DFT results

Calculations on NbPI (space group P-6m2) with PBE+D3(BJ) yield a ΔH_f of -0.29 eV atom⁻¹.
Calculations on Sc4YN5 (space group Immm) with r2SCAN+rVV10 yield a ΔH_f of -2.18 eV atom⁻¹.
With DFT-PBE, we obtain for MoMn3Cu2C (space group Fd-3m) a ΔH_f of 0.34 eV atom⁻¹.
Calculations on ZnSiN2 (zinc silicon nitride) (space group R3m) with RPBE yield a ΔH_f of -0.32 eV atom⁻¹.
Calculations on TiSi3O8 (space group C2/m) with MACE-MPA-0 (machine-learned potential) yield a ΔH_f of -2.84 eV atom⁻¹.
With DFT-PBEsol, we obtain for Ca2BiNbO6 (space group I4/m) a ΔH_f of -2.48 eV atom⁻¹.
Calculations on ordered InSe0.5S0.5 (space group Pmn21) with PBE+D3(BJ) (remark: doubtful: it includes the strain energy of another functional's geometry) yield a ΔH_f of -0.53 eV atom⁻¹.
Calculations on MgSnO2 (space group P4mm) with SevenNet-l3i5 (machine-learned potential) (remark: doubtful: it includes the strain energy of another functional's geometry) yield a ΔH_f of -1.76 eV atom⁻¹.
With DFT (LDA), we obtain for AlB5N6 (space group P-6m2) (remark: doubtful: it includes the strain energy of another functional's geometry) a ΔH_f of -1.20 eV atom⁻¹.
Calculations on GeC (space group P63/mmc) with PBE+D3(BJ) yield a ΔH_f of 0.85 eV atom⁻¹.
With MACE-MPA-0 (machine-learned potential), we obtain for Ni3Ag2CuSn2 (space group Pmm2) (remark: doubtful: it relaxed to a cell whose proportions differ from the given one's by over 8%) a ΔH_f of -0.02 eV atom⁻¹.
Calculations on La5N4Sb (space group C2/m) with PET-MAD-S 1.6 (machine-learned potential) yield a ΔH_f of -1.48 eV atom⁻¹.